First-principles data

BEEF-vdW run on GeSi6C (space group P3m1) finished: calculated electronic band gap = 0.00 eV
r2SCAN run on YHfB4 (space group P6/mmm), 2 + 2 superlattice finished: basal-plane resistivity due to electron-phonon scattering at room temperature = 11.54 μΩ-cm, phonon-limited resistivity along the c axis at room temperature = 24.12 μΩ-cm, λep = 0.329, mean free path of electrons at room temperature = 14.25 nm
AM05 run on Y2LiSi2 (space group P4/mbm) finished: ΔEf = -0.69 eV/atom
PBEsol run on Te2AsPSe (space group C2/m) (remark: doubtful: it includes the strain energy of another functional's geometry) finished: energy relative to the composition-weighted average of Te2As2Se and Te2P2Se in their R-3m forms = 8.227 meV/atom
HSE06+D3(BJ) run on V2CSe2 (space group R-3m) (remark: without LO-TO splitting) finished: highest phonon wavenumber at q = 0 (without LO–TO splitting) = 658 cm⁻¹
r2SCAN+SOC run on Mg2HgZn2Te5 (space group R3m), at 2 GPa finished: volume per atom = 30.6 Å³ per atom
PBEsol run on RbK2TeF (space group P4/mmm) finished: harmonic average of the effective mass of holes over crystal directions = 0.604 m0, G_VRH = 14.02 GPa, VRH Young's modulus = 34.62 GPa, elastic stiffness coefficient c11 = 42.13 GPa, elastic stiffness coefficient c12 = 13.82 GPa
PET-OMat-S (machine-learned potential) run on Sc3Zr (space group P4/mmm) finished: volume per atom = 24.1 Å³ per atom
PBEsol run on MgLa2TiO6 (space group C2/m), -1.2% uniaxial strain along [001] finished: εs = 36.7 [experimental value: unstrained La(Mg0.5Ti0.5)O3 (alloy, P21/c): static permittivity 29 (ceramic, at microwave frequency)]
r2SCAN run on Ni3Ag (space group Pmm2) (remark: doubtful) finished: highest phonon frequency at q = 0 for the cell used in the calculation = 297.3 cm⁻¹
r2SCAN run on Pb2Sn4Te3Se3 (space group C2/m) finished: volume per atom = 30.6 Å³ per atom
r2SCAN run on Sc2ZnAl3 (space group R-3m), +0.75% biaxial strain in the (0001) plane finished: density of states within about 0.2 eV of the Fermi energy = 0.663 states/eV per atom, ΔE vs. the undeformed cell = 1.396 meV/atom, average in-plane stress (σxx + σyy)/2 (tensile > 0) = 1.626 GPa